Simulation summary

Within HISS, Si dangling-bond defect of the Si_2O≡Si type near the interface of HfO2 on Si(001) (0.6 Å into the Si from interface 2, the lower (001) face of Si against HfO2, total charge 0, reaction: among the atoms of Si-F + H2O, a step that breaks Si-F, Hf-O, O-Hf, Hf-O and O-H and forms Si-O, O-Hf, O-H, Hf-F and Hf-O) (remark: one path at one site in one model; a more direct path may be much lower; an end point may not be fully relaxed; more than one step, with one saddle converged; not checked against measurements) is found to have an energy of the transition state relative to the neutral passivated site alone and H2O in the gas of 1.02 eV.

Within r²SCAN, an O atom (bonded to 3 In; 2.63 Å from the defect) at an O vacancy (charge 0; the missing O was bonded to 4 In; nearest metals In at 1.7 Å, In at 2.4 Å, In at 2.5 Å, In at 2.8 Å and Zn at 3.7 Å) in non-crystalline In-Zn oxide of metal composition In:Zn = 2:1 (remark: not checked against measurements; a learned potential made the glass; includes a lasting rearrangement of the glass; with the core hole its sign may differ) is found to have an initial-state O 1s binding-energy shift (relative to its element's mean in the defect-free film) of 0.20 eV and an initial-state O 1s binding-energy shift (relative to the same atom without the defect) of 0.48 eV.

A defect pair of nitrogen-site phosphorus and gallium-site manganese (PN–MnGa) in wurtzite GaN in No. 186 (charge +2, C3v symmetry, local vibrational mode: the 2nd highest of 2, 2-fold degenerate, in a phonon gap) was studied in r²SCAN, where its share of the mode's kinetic energy (on the defect's P) equals 0.75, its share of the mode's kinetic energy (on a Ga 2.26 Å from the defect's P, the highest in share of 3 such) equals 0.07, its share of the mode's kinetic energy (on a Ga 2.26 Å from the defect's P, the 2nd highest in share of 3 such) equals 0.07 and its share of the mode's kinetic energy (on a Ga 2.26 Å from the defect's P, the 3rd highest in share of 3 such) equals 0.07.

A defect pair of a hydrogen interstitial and aluminum-site calcium (H_i–Ca_Al) in w-AlN (charge -1, spin 1/2, about Cs symmetry, nucleus: Al with 4 N at 1.82 to 1.91 Å, 3.91 Å from the atom with the most spin, mean of 2 alike) was studied in DD-PBE0 on HSE06 geometries (remark: this charge is never the stable one), where its quadrupole coupling eQVzz/h of ²⁷Al equals -4.21 MHz and its net spin on the atom (in its Voronoi cell) equals 0.015 electrons.

gaseous Fe(dmbd)(CO)3 (name: tricarbonyl(2,3-dimethylbutadiene)iron) was studied in ωB97M-V without VV10//ωB97X-D3(BJ), where its dipole moment equals 2.42 D.

Within HSE06-D3(BJ)//r2SCAN+rVV10, the etch step (*Ge)SiH2Cl + HF(g) → *GeH + SiH2ClF(g) (HF breaking the last Si-Ge back bond) on Ge(111) surface with each topmost Ge atom bonded to one H atom (1.25 nm² surface cell) (remark: its k-points omit Γ, so the gap may be too wide) is found to have a lowest unoccupied level of the slab (after the step, with any gaseous product gone, relative to vacuum) of -3.05 eV.

Within RPBE//rev-vdW-DF2, the reaction Rh(CH2CHCHCH2)(Cp)* + O* → Rh(CH2CHCHCH)(Cp)* + OH* on Rh(100) (remark: an adsorbate's ring lies on the surface, and has nearly left its metal) is found to have an activation barrier from the separately adsorbed reactants of 1.30 eV.

Be/Si co-doped rocksalt GaN with 12.5% Be and 12.5% Si on the cation sites (0 GPa, Ga36Be6Si6N48 quasirandom supercell, single configuration) was studied in r2SCAN+rVV10, where its effective coordination number of Ga equals 5.7, its mean bond length of Ga equals 2.081 Å, its effective coordination number of Si equals 5.7, its mean bond length of Si equals 1.922 Å, its effective coordination number of Be equals 3.0 and its mean bond length of Be equals 1.722 Å.

Within harmonic transition-state theory on RPBE//rev-vdW-DF2, SiH4(ads) → SiH3(ads) + H(ads) on CoSi2(111) (Si termination, Cl precoverage 9.9 nm⁻²) (surface cell area 1.12 nm²) (remark: the surface itself rearranges; the layer has a lower arrangement that the search missed; the layer rearranges into a higher form than its reference, and a lower one may exist; may include a further rebuilding of the surface) is found to have a log10 of the forward rate constant in s⁻¹ (200 °C) of -10.9, a log10 of the forward rate constant in s⁻¹ (300 °C) of -7.2 and a log10 of the forward rate constant in s⁻¹ (400 °C) of -4.6.

A Zn atom (bonded to 4 O; 3.32 Å from the defect) at an O vacancy (charge +2; the missing O was bonded to 4 Zn; nearest metals Zn at 2.2 Å, Zn at 2.2 Å, Zn at 2.3 Å, Zn at 2.6 Å and In at 2.9 Å) in non-crystalline In-Zn oxide of metal composition In:Zn = 1:5 was studied in HSE06 on r2SCAN geometries (remark: such values missed their lab check; a learned potential made the glass), where its quadrupole coupling C_Q of ⁶⁷Zn equals 28.4 MHz.

A surface Ru atom (bonded to 9 Ru, and to N of the adsorbate; 0.1 Å above the adsorbate-free surface's top heavy atom) beside intact adsorbed Zr(NEtMe)4 on bare Ru(0001) (coverage 0.63 per nm²) was studied in r2SCAN on r2SCAN+rVV10 geometries, where its Bader charge of Ru (ground state) equals 0.00 e and its Bader charge of Ru (with the core hole, counting its charge) equals -0.26 e.

Within LAK on r2SCAN geometries, a Ga atom (bonded to 4 O; 3.27 Å from the defect) at an O vacancy holding one H (charge +1; as H on metal; the missing O was bonded to 2 In, 1 Ga and 1 Zn; nearest metals Ga at 1.8 Å, Zn at 2.1 Å, In at 2.2 Å, In at 2.5 Å and In at 3.4 Å) in amorphous phase of In-Ga-Zn-O with 3:2:1 cation stoichiometry (remark: such values missed their lab check; a learned potential made the glass) is found to have a quadrupole coupling C_Q of ⁷¹Ga of 11.2 MHz.

Within collision-limit rate theory on ωB97M-V//ωB97X-D3(BJ), gas-phase ligand exchange between Ta(CH3O)5 and Zn(C2H5)2 to form Ta(C2H5)(CH3O)4 and Zn(C2H5)(CH3O) (remark: not checked against measurements; no saddle was found, and the real rate may be far lower) is found to have a log10 of an upper bound on the rate constant in cm³ molecule⁻¹ s⁻¹ (100 °C, high-pressure limit) of -19.4, a log10 of an upper bound on the rate constant in cm³ molecule⁻¹ s⁻¹ (200 °C, high-pressure limit) of -17.2, a log10 of an upper bound on the rate constant in cm³ molecule⁻¹ s⁻¹ (300 °C, high-pressure limit) of -15.7 and a log10 of an upper bound on the rate constant in cm³ molecule⁻¹ s⁻¹ (400 °C, high-pressure limit) of -14.6.

Within TASK on r2SCAN geometries, cubic SrTiO3 (Pm-3m) with Sb on 3.7% of the Ti sites (6.2×10²⁰ cm⁻³) (periodic array of neutral dopants, at the undoped r2SCAN lattice, no spin-orbit coupling) (remark: the same calculation in HSE06 missed its lab check; forms that distort the whole host were lower) is found to have a Fermi level above the valence band edge of 2.925 eV, an optical effective mass of the electrons of 0.754 m_e and a unscreened plasma energy of 1.07 eV.

the Ge–Si bond-breaking reaction in the etching of SiGe by aqueous OH⁻ with N(CH3)4⁺, modeled by the Ge(SiH3)3-SiH3 cluster (microsolvated by 3 additional H2O, c(preassociated etchant) = 1 mol/L, direct path without an adduct) was studied in LC-ωPBE-D3(BJ)/SMD//B3LYP-D4 (remark: this method missed its lab check; the change with temperature is unreliable; ωB97M-V's barriers for Ge and SiGe are far above those from measured etch rates), where its log10 of the Eyring rate per bond in s⁻¹ (80 °C, 1 mol/L of preassociated etchant) equals -9.0.

Within finite-field PBEsol, those unreacted Ge-H bonds that were held in place (3 per cell) around the step O-H* + Hf(NMe2)4 → O-Hf(NMe2)3* + HNMe2 on Si0.5Ge0.5(100) with OH at each dimer's Si site and H at its Ge site, arranged on alternate sides of the dimer row (cell area 1.2 nm²) (remark: not checked against measurements; one random arrangement of the alloy; the product may have lower forms; each bond is taken as a local mode) is found to have a summed infrared intensity of their stretches (after the step, field normal to the surface) of 63 km/mol.

oxygen-vacancy–nitrogen complex near the interface of an amorphous La2O3 film on amorphous SiO2 (in the amorphous La2O3, 1.8 Å away from interface 1) was studied in HISS (remark: one site in one model; the defect moves or rebonds away from this site; a lower structure may be missing; the passivant doesn't stay bonded at the defect; includes a wider rearrangement of the stack; an unsure charge correction; its depth differs with its charge; not checked against measurements), where its binding energy (positive if bound) relative to a free N atom (Fermi level at mid-gap of amorphous La2O3) equals 2.50 eV.

Within HSE06, Ti on Hf's site next to a vacancy of O in HfO2 in Pca21 (charge -2, spin 1, on the O site with 4 Hf at a mean 2.18 Å, about C1 symmetry, nucleus: O with 3 Hf at 2.03 to 2.13 Å, 3.18 Å from the atom with the most spin) (remark: the electron may be partly the host's own) is found to have a net p spin on the atom (in its PAW sphere) of 0.007 electrons.

a Si₂Ge≡Ge• centre near the SiO2/relaxed Si0.25Ge0.75(001) interface (0.9 Å into the Si0.25Ge0.75 from interface 1, total charge 0, reaction: Ge-H + H′2 → Ge-H′ + HH′) was studied in r²SCAN (remark: one path at one site in one model; the products have a lower arrangement; only H's modes are counted; the same calculation in HSE06 missed its lab check), where its zero-point correction to the forward barrier (with hydrogen) equals -0.049 eV, its zero-point correction to the forward barrier (with deuterium) equals -0.035 eV, its zero-point correction to the reverse barrier (with hydrogen) equals -0.110 eV, its zero-point correction to the reverse barrier (with deuterium) equals -0.078 eV, its zero-point correction to the reaction energy (with hydrogen) equals 0.061 eV and its zero-point correction to the reaction energy (with deuterium) equals 0.043 eV.

Within HSE06 on r2SCAN geometries, InP (F-43m) with 6.25% of the P atoms replaced by Sb (1.2×10²¹ cm⁻³) (neutral dopants in a periodic supercell, lattice constants fixed at the undoped r2SCAN+rVV10 values, without SOC) (remark: not checked against measurements) is found to have a band velocity relative to the undoped band's (corrected for the array's band folding, conduction band, at the level that one electron per dopant would reach) of 1.01, a spectral weight kept by the unfolded band (conduction band, at the level that one electron per dopant would reach) of 90 %, a share of the band on Sb (conduction band, at the level that one electron per dopant would reach) of 1.6 % and a share of the band on the replaced atom before doping (conduction band, at the level that one electron per dopant would reach) of 2.7 %.

The removal of one surface atom as TiF4(g) on initially bare tetragonal SrTiO3(001), SrO-ended, after adsorbing 14.9 HF per nm² (1.21 nm² cell) was studied in RPBE//r2SCAN+rVV10 (remark: not checked against measurements; a rebuilt layer, which a real surface needn't reach; an upper bound), where its removal energy (at the easiest site found, with any ligands taken from the surface) equals 3.18 eV.

An ordered monolayer of the alkyne C14H26 (C-H* + R-C≡CH → C-CH=CHR*, R = dodecyl) on diamond(111) with complete H termination of the top C atoms, one H each (packing density 5.21 molecules/nm², 2 per supercell) was studied in BEEF-vdW on rev-vdW-DF2 geometries (remark: this kind of calculation missed its lab check; such changes were mostly too negative), where its change in work function on coating (the step in the vacuum level, with no band bending) equals -0.39 eV.

N2O(ads) → N2(ads) + O(ads) on Ir(111) at a PF3 precoverage of 2.9 nm⁻² (surface cell area 1.03 nm²) was studied in harmonic transition-state theory on rev-vdW-DF2 (remark: this method missed its lab check on clean surfaces' barriers), where its log10 of the forward rate constant in s⁻¹ (200 °C) equals 12.0, its log10 of the forward rate constant in s⁻¹ (300 °C) equals 12.2, its log10 of the forward rate constant in s⁻¹ (400 °C) equals 12.3, its log10 of the backward rate constant in s⁻¹ (300 °C, per site at unit coverages) equals -7.0 and its log10 of the reaction probability per collision from the gas (300 °C, if the layer doesn't block it) equals 0.0.

Within ωB97M-V//ωB97X-D3(BJ), cleavage of the AsH2–NiPr2 bond in gas-phase AsH2(NiPr2) (remark: not checked against measurements) is found to have a bond dissociation energy at 0 K of 2.16 eV.

Silicon-site bismuth (BiSi) in hexagonal Ti5Si3 in No. 193 was studied in optB86b-vdW on r2SCAN geometries (remark: not checked against measurements), where its solution energy (against bulk Bi and bulk Si) equals 2.20 eV.

Within RPBE//rev-vdW-DF2, the reaction Ti(N(CH3)2)3(NH3)(Cp)* → Ti(N(CH3)2)3(Cp)* + NH3* on N/Ti-terminated TiN(100) (remark: this method puts whole depositions too far uphill) is found to have a reaction energy (each species adsorbed separately) of -0.40 eV.

the gas-phase proton-transfer reaction GaH2F + H2 → GaH3 + HF was studied in transition-state theory with Eckart tunneling on CCSD(T)//ωB97X-D3(BJ) (remark: the same calculation in ωB97M-V missed its lab check on rates; its basis overbinds saddles with such heavy atoms, so the barrier is probably too low), where its log10 of the rate constant in cm³ molecule⁻¹ s⁻¹ (100 °C, high-pressure limit) equals -26.8, its log10 of the rate constant in cm³ molecule⁻¹ s⁻¹ (200 °C, high-pressure limit) equals -23.7, its log10 of the rate constant in cm³ molecule⁻¹ s⁻¹ (300 °C, high-pressure limit) equals -21.6 and its log10 of the rate constant in cm³ molecule⁻¹ s⁻¹ (400 °C, high-pressure limit) equals -20.1.

one NH3 molecule on free-standing monolayer h-BN with a 16-atom hole (four rings, fused as in pyrene) whose 10 rim atoms each carry one H (the relaxed defect's two sides differ, and one is called the upper, in its physisorption well on the way out below) was studied in HSE06-D3(BJ) on r2SCAN+rVV10 geometries, where its calculated gap between the filled and empty levels at Γ (in a periodic sheet of 122 atoms) equals 5.64 eV.

Within r²SCAN, an O atom (bonded to 1 In and 3 Zn at 2.01 to 2.07 Å) in non-crystalline In-Zn oxide of metal composition In:Zn = 1:3 (pristine, quenched model 6) (remark: such values missed their lab check; a learned potential made the glass) is found to have a quadrupole coupling C_Q of ¹⁷O of 3.27 MHz and a field-gradient asymmetry η of 0.58.

Within PBEsol, the band of the Si-H stretch of SiH2 bonded to Cl and Ge (2 modes per cell) at the reacting site after the step SiH3Cl(g) → SiH2Cl* + H* (at the two atoms of one dimer (bare Si and bare Ge)) on adsorbate-free Si(001)-(2x1) (cell area 2.4 nm²) (remark: not checked against measurements; the product may have lower forms) is found to have an infrared intensity (per cell, field normal to the surface) of 23 km/mol.

the electron-induced loss of a singly charged bromine cation from gas-phase CoBr(CO)3 leaving neutral Co(CO)3 and 2 free electrons was studied in CCSD(T)//ωB97X-D3(BJ) (remark: not checked against measurements; some of this molecule's thresholds have a large triples correction; a ground state's spin is unsure; spin-contaminated), where its thermochemical threshold energy at 0 K equals 14.64 eV.

A defect pair of gallium-site tin and oxygen-site nitrogen (SnGa–NO) in monoclinic InGaZnO4 in No. 10 (ordered-cation model, O site with local environment Ga×2, Zn×2, mean 2.03 Å, N↑ − N↓ equivalent to 1 μB at q = +3 and 0 μB at q = +2) was studied in DD-r2SCAN (remark: one charge is never the lowest (negative U); the pair isn't bound at some charges; such values missed their lab check), where its relaxation energy (charge +3, from the geometry of charge +2) equals 1.31 eV, its Huang Rhys factor (charge +3, from the geometry of charge +2) equals 41, its effective phonon energy (charge +3, along the +3/+2 configuration coordinate) equals 28 meV, its relaxation energy (charge +2, from the geometry of charge +3) equals 1.52 eV, its Huang Rhys factor (charge +2, from the geometry of charge +3) equals 41 and its effective phonon energy (charge +2, along the +3/+2 configuration coordinate) equals 34 meV.